DFT results

r2SCAN predicts that the (11-20) surface of NaSe (P63/mmc) (11.6 Å film) has an ionization potential of 4.41 eV. r2SCAN gives the (100) surface of CsSnSe3 (P-1) (17.7 Å film) an ionization potential of 5.32 eV. r2SCAN gives a (100)-oriented film of MgBa2F6 (roughly 8 angstroms thick, using the ordered phase's crystallographic axes, outermost fluorine atoms replaced by bromine) an ionization potential of 6.85 eV. r²SCAN+rVV10 predicts that a two-dimensional crystal of Ga2SeS (Pm) (2-layer) has an ionization potential of 5.92 eV. r²SCAN+D3(BJ) predicts that a two-dimensional crystal of Au2SnF8 (P-1) (1L nanosheet) has an ionization potential of 9.27 eV. r²SCAN+D3(BJ) predicts that a two-dimensional crystal of ZrSe2I2 (C2/m) (2-layer) has an ionization potential of 5.98 eV. PBEsol predicts that a (100)-oriented TiHfS4 surface (P21) (17.4 Å thick film) has an ionization potential of 6.00 eV. HSE06 gives a (001)-oriented Sn2Se3 surface (Pnma) (7.1 Å thick film) an ionization potential of 5.90 eV. PBEsol predicts that the (010) surface of Ba2Zn2PAsO (Cm) (10.1 Å film) has an ionization potential of 3.80 eV. HSE06 gives the (010) surface of In2Al3PAs4 (Cm) (8.2 Å film) an ionization potential of 5.74 eV. HSE06 gives a (100)-oriented Zn2MgSSe2 surface (I-4m2) (6.0 Å thick film) an ionization potential of 6.43 eV. r2SCAN gives a (010)-oriented Ge3SSeTe surface (Cm) (4.0 Å thick film) an ionization potential of 5.07 eV. PBEsol predicts that a (11-20) film of SrAlSiH (about 8 Å thick) has an ionization potential of 4.07 eV. r²SCAN+rVV10 predicts that a two-dimensional crystal of SnMnS4 (P2/m) (1L nanosheet) has an ionization potential of 6.61 eV. HISS+SOC gives a (110)-oriented Li2NaSb surface (Fm-3m) (16.7 Å thick film) an ionization potential of 3.97 eV. r2SCAN gives a (100)-oriented AlBN2 surface (P-4m2) (9.8 Å thick film) an ionization potential of 5.72 eV.